{"compound": "dissociative ionization of gas-phase GeCl(OH)3 by electron impact to give Ge(OH)3⁺ + Cl + 2e⁻", "method": "CCSD(T)//ωB97X-D3(BJ)", "remark": "not checked against measurements", "0 K thermochemical threshold energy [eV]": 11.80}
{"compound": "gas-phase dissociative ionization e⁻ + SnH2Ph → SnH2 + Ph⁺ + 2 e⁻", "method": "PBE0-D3(BJ)//ωB97X-D3(BJ)", "remark": "not checked against measurements", "0 K thermochemical threshold energy [eV]": 10.42}
{"compound": "electron-impact ion-pair formation from gas-phase TiCl3(NH3) producing TiCl3⁻ and NH3⁺", "method": "r2SCAN-D4//ωB97X-D3(BJ)", "remark": "not checked against measurements", "0 K thermochemical threshold energy [eV]": 9.26}
{"compound": "gas-phase dissociative electron attachment e⁻ + Ru(EtCp)(CO)2 → Ru(CO)2⁻ + EtCp", "method": "r2SCAN-D4//ωB97X-D3(BJ)", "remark": "not checked against measurements", "0 K thermochemical threshold energy [eV]": 2.53}
{"compound": "Cl⁻ + Al(NiPr2)⁺ ion-pair channel of gas-phase AlCl(NiPr2) under electron impact", "method": "B2GP-PLYP-D3(BJ)//ωB97X-D3(BJ)", "remark": "not checked against measurements", "0 K thermochemical threshold energy [eV]": 7.18}
{"compound": "the gas-phase ion-pair formation e⁻ + MoOClI → MoOCl⁺ + I⁻ + e⁻", "method": "B2GP-PLYP-D3(BJ)//ωB97X-D3(BJ)", "remark": "not checked against measurements", "0 K thermochemical threshold energy [eV]": 8.53}
{"compound": "the gas-phase dissociative electron attachment e⁻ + SnMe2(OMe)2 → SnMe2(OMe)⁻ + OCH3", "method": "ωB97M-V//ωB97X-D3(BJ)", "remark": "not checked against measurements", "0 K thermochemical threshold energy [eV]": 1.48}
{"compound": "gas-phase dissociative electron attachment e⁻ + SnMe3(OCH2CF3) → SnMe2(OCH2CF3) + CH3⁻", "method": "r2SCAN-D4//ωB97X-D3(BJ)", "remark": "not checked against measurements", "0 K thermochemical threshold energy [eV]": 2.78}
{"compound": "gas-phase dissociative ionization e⁻ + Ir(EtCp)(cod) → Ir(cod)⁺ + EtCp + 2 e⁻", "system": "cod: 1,5-cyclooctadiene", "method": "B2GP-PLYP-D3(BJ)//ωB97X-D3(BJ)", "remark": "not checked against measurements", "0 K thermochemical threshold energy [eV]": 11.08}
{"compound": "gas-phase dissociative ionization e⁻ + AlCl(NMe2) → Al(NMe2)⁺ + Cl + 2 e⁻", "method": "PBE0-D3(BJ)//ωB97X-D3(BJ)", "remark": "not checked against measurements", "0 K thermochemical threshold energy [eV]": 11.13}
{"compound": "electron-impact polar dissociation of Al(SiH3) gas to SiH3⁻ + Al⁺", "method": "PBE0-D3(BJ)//ωB97X-D3(BJ)", "remark": "not checked against measurements", "0 K thermochemical threshold energy [eV]": 7.13}
{"compound": "electron attachment to an isolated SeH(SiH3) molecule with dissociation into neutral SeH and the SiH3⁻ anion", "method": "CCSD(T)//ωB97X-D3(BJ)", "remark": "not checked against measurements", "0 K thermochemical threshold energy [eV]": 1.81}